DFT results

Formula  Space group  Functional  Theoretical band gap [eV]  expt.
Ba2MnTaS6  Fm-3m  HSE06 hybrid DFT  0.00  -
C14H18O3  P21  HSE06 hybrid DFT  4.37  -
BaZnGa  C2/m  r2SCAN meta-GGA  0.00  -
Mg2SbN  P63/mmc  HSE06 hybrid DFT  0.00  -
cubic barium tin oxide  Pm-3m  GW (G0W0@r²SCAN)  2.97  band gap = 3.1 eV (perovskite)
HgVCl2  P-3m1  HSE06 hybrid DFT  2.04  -
TlCrGeTe3  P21/m  HSE06 hybrid DFT  0.06  -
Sb2Te5  C2/m  HSE06 hybrid DFT  0.64  -
C8H8Cl2N2  P21/c  HSE06 hybrid DFT  4.28  -
LaY6Sc2  P-62m  r2SCAN meta-GGA  0.00  -
MnTaSe4  C2/m  HSE06 hybrid DFT  0.00  -
Cu9In11Se20  I-4  HSE06 hybrid DFT  0.34  -
InGa5As4  R3m  HSE06 hybrid DFT  0.00  -
Na2AgPuBr8  P2/m  HSE06 hybrid DFT  0.72  -
Ag6MoF12  R-3  HSE06 hybrid DFT  0.00  -
La2PuN4  Pbam  r2SCAN meta-GGA  0.71  -
Eu(OH)2Cl  P21/m  HSE06 hybrid DFT  2.83  -
K2HgSnSb2  P3m1  HSE06 hybrid DFT  0.09  -
CaGeTe2  P4/mmm  HSE06 hybrid DFT  1.04  -
Ag3As11  Cm  HSE06 hybrid DFT  0.79  -
Ba2Pd3Au  R-3m  r2SCAN meta-GGA  0.00  -
Ba2CdS2F2  P-4m2  r2SCAN meta-GGA  2.78  -
RbBa2P5O15  Pc  HSE06 hybrid DFT  7.14  -
KNpF4  Cmmm  HSE06 hybrid DFT  3.52  -